Computed values

Formula; Symmetry; Case; Functional; Result
MgO (magnesia); -; Li–H defect pair (Li(Mg)–Hᵢ); r2SCAN meta-GGA; "binding energy (positive if they attract) (Li_Mg(-1) + H_i(+1) → Li_Mg–H_i(0)) 1.25 eV; binding energy (positive if they attract) (Li_Mg(-1) + H_i(-1) → Li_Mg–H_i(-2)) -0.31 eV"
monoclinic ordered SiTe₁.₅S₀.₅; No. 8; (20-1) slab, terminated by Te over S, from the bulk band edges; r2SCAN+rVV10; ionization energy 5.4 eV
tilasite (CaMg(AsO₄)F); -; Mo dopant on an As site; r2SCAN with HSE06 band edges; "zero phonon line (hole capture at charge 0) 4.55 eV; relaxation energy (hole capture at charge 0) 1.49 eV; mean phonon energy (hole capture at charge 0) 74 meV; lower bound on the Huang Rhys factor (hole capture at charge 0) 20.1; classical barrier to nonradiative capture (hole capture at charge 0) 1.57 eV; emission peak if radiative (hole capture at charge 0) 3.06 eV"
orthorhombic LaCrSe₃; No. 62; (001) slab, terminated by Se over La, from the bulk band edges; r2SCAN meta-GGA; ionization energy 4.5 eV